DFT results

[r²SCAN] Pd₂MnAl (P4/mmm, no. 123): mean Bader charge (Pd) = -1.33 e, mean Bader charge (Mn) = 0.77 e, mean Bader charge (Al) = 1.89 e
[r²SCAN] ZnInSn₂ (P4/mmm, no. 123): mean Bader charge (Zn) = 0.01 e, mean Bader charge (In) = 0.14 e, mean Bader charge (Sn) = -0.07 e
[r²SCAN] Ba₂BiGa₁₁O₂₀ (Cm, no. 8): mean Bader charge (Ba) = 1.65 e, mean Bader charge (Bi) = 1.97 e, mean Bader charge (Ga) = 1.95 e, mean Bader charge (O) = -1.34 e
[r²SCAN] Sr₄BiO₇ (P2₁, no. 4): mean Bader charge (Sr) = 1.61 e, mean Bader charge (Bi) = 2.51 e, mean Bader charge (O) = -1.28 e
[r²SCAN] ordered Ba₀.₇₅Sr₀.₂₅B₆ (P4/mmm, no. 123): mean Bader charge (Ba) = 1.43 e, mean Bader charge (Sr) = 1.55 e, mean Bader charge (B) = -0.24 e
[r2SCAN+rVV10] C₈H₈Br₂N₂OSTe (P1̄, no. 2): mean Bader charge (C) = 0.09 e, mean Bader charge (H) = 0.08 e, mean Bader charge (O) = -1.34 e, mean Bader charge (N) = -1.28 e, mean Bader charge (Te) = 1.36 e, mean Bader charge (S) = 1.29 e
[r²SCAN] CaVGe₃ (P6₃/mmc, no. 194): mean Bader charge (Ca) = 1.38 e, mean Bader charge (V) = 0.88 e, mean Bader charge (Ge) = -0.76 e
[r²SCAN] RhGeSb (P2₁/c, no. 14): mean Bader charge (Rh) = -0.64 e, mean Bader charge (Ge) = 0.32 e, mean Bader charge (Sb) = 0.32 e